When Cs2GeCl2I2 (space group I4/mmm) is calculated with PET-OMAD-S (machine-learned potential) (remark: without LO-TO splitting), the highest phonon wavenumber at q = 0 (without LO–TO splitting) is 135 cm^-1.
We ran DFT (r2SCAN) on ordered K0.5Rb0.5TlO (space group Cm) ((010) in-plane biaxial strain of -1.6%) (remark: without LO-TO splitting) and found that its highest phonon wavenumber at q = 0 (without LO–TO splitting) is 377 cm^-1.
We ran DFT-PBEsol on ZrCoGe2Si2 (space group R3m) (remark: without LO-TO splitting) and found that its highest phonon wavenumber at q = 0 (without LO–TO splitting) is 427 cm^-1.
We ran DFT (r2SCAN) on LaAg5Ba2Se5S (space group Cm) ((010) in-plane biaxial strain of -0.5%) (remark: without LO-TO splitting) and found that its highest phonon wavenumber at q = 0 (without LO–TO splitting) is 229 cm^-1.
We ran DFT-PBEsol on Ga2AlAs3 (gallium aluminum arsenide) (space group I-4m2) (remark: without LO-TO splitting) and found that its highest phonon wavenumber at q = 0 (without LO–TO splitting) is 373 cm^-1.
When the Sc-Pd-In-Ga compound ScPd4InGa2 (space group P4/mmm) is calculated with DFT-PBEsol (remark: without LO-TO splitting), the highest phonon wavenumber at q = 0 (without LO–TO splitting) is 250 cm^-1.
When BaSr2Pb3S6 (space group C2/m) (on the lattice of BaCa2Pb3S6) is calculated with DFT-PBEsol (remark: without LO-TO splitting), the highest phonon wavenumber at q = 0 (without LO–TO splitting) is 255 cm^-1.
We ran DFT (r2SCAN) on ordered Hf0.5Zr0.5BiS (space group Imm2) (remark: without LO-TO splitting) and found that its highest phonon wavenumber at q = 0 (without LO–TO splitting) is 293 cm^-1.
We ran DFT (r2SCAN) on ordered Al0.75Ga0.25P0.25As0.25Sb0.5 (space group Amm2) (remark: without LO-TO splitting) and found that its highest phonon wavenumber at q = 0 (without LO–TO splitting) is 381 cm^-1.
We ran DFT-PBEsol on Cu2NiGeS4 (space group I-4) (remark: without LO-TO splitting) and found that its highest phonon wavenumber at q = 0 (without LO–TO splitting) is 345 cm^-1.
When ordered Rb0.5K1.5N2F (space group Cm) (5 GPa) is calculated with DFT-PBEsol (remark: without LO-TO splitting), the highest phonon wavenumber at q = 0 (without LO–TO splitting) is 1921 cm^-1.
When La2PtPdP2 (lanthanum platinum palladium phosphide) (space group P-6m2) ((0001) in-plane biaxial strain of +1%) is calculated with PET-OMat-S (machine-learned potential) (remark: without LO-TO splitting), the highest phonon wavenumber at q = 0 (without LO–TO splitting) is 250 cm^-1.
When MoI6 (space group R-3) (at 8 GPa) is calculated with DFT (LDA) (remark: without LO-TO splitting), the highest phonon wavenumber at q = 0 (without LO–TO splitting) is 205 cm^-1.
When Mg3La3Zn2Al (space group P-62m) is calculated with HSEsol (remark: without LO-TO splitting), the highest phonon wavenumber at q = 0 (without LO–TO splitting) is 273 cm^-1.
We ran SevenNet-l3i5 (machine-learned potential) on ZrBa2S2Te2 (space group I4/mmm) (remark: without LO-TO splitting) and found that its highest phonon wavenumber at q = 0 (without LO–TO splitting) is 266 cm^-1.
When GdCuO2 (space group P63/mmc) (-2% biaxial strain in the (0001) plane) is calculated with rigid-ion Morse (force field) (remark: doubtful: it relaxed to a cell whose proportions differ from the given one's by over 8%; without LO-TO splitting), the highest phonon wavenumber at q = 0 (without LO–TO splitting) is 785 cm^-1.
When Ti2FeB6 (titanium iron boride) (space group R-3m) is calculated with PET-OMat-S (machine-learned potential) (remark: without LO-TO splitting), the highest phonon wavenumber at q = 0 (without LO–TO splitting) is 922 cm^-1.
When the Ba-Cu compound BaCu2 (space group P6/mmm) (lattice fixed to that of BaAu2) is calculated with HSEsol (remark: without LO-TO splitting), the highest phonon wavenumber at q = 0 (without LO–TO splitting) is 106 cm^-1.
When ordered HgGeP1.5As0.5 (space group C2) is calculated with DFT (r2SCAN) (remark: without LO-TO splitting), the highest phonon wavenumber at q = 0 (without LO–TO splitting) is 371 cm^-1.
When BiCsSTe (space group R3m) is calculated with GAM (remark: without LO-TO splitting), the highest phonon wavenumber at q = 0 (without LO–TO splitting) is 184 cm^-1.
We ran DFT-PBEsol on the La-Y-Cu-Ga compound LaYCu2Ga6 (space group Amm2) (remark: without LO-TO splitting) and found that its highest phonon wavenumber at q = 0 (without LO–TO splitting) is 267 cm^-1.
When AlB2P2As (space group Imm2) ((100) in-plane biaxial strain of +0.5%) is calculated with DFT (r2SCAN) (remark: without LO-TO splitting), the highest phonon wavenumber at q = 0 (without LO–TO splitting) is 707 cm^-1.
When Li4SrAs2 (lithium strontium arsenide) (space group R-3m) is calculated with MACE-MPA-0 (machine-learned potential) (remark: without LO-TO splitting), the highest phonon wavenumber at q = 0 (without LO–TO splitting) is 386 cm^-1.
We ran PET-OMAD-S (machine-learned potential) on the Y-Au compound Y3Au2 (space group Cmmm) (remark: without LO-TO splitting) and found that its highest phonon wavenumber at q = 0 (without LO–TO splitting) is 163 cm^-1.